ZrIrCu [Cmcm] by DFT-LDA → E_form -0.57 eV atom⁻¹
CuGeBi [P3m1] by HSE06 hybrid DFT → E_form 0.22 eV atom⁻¹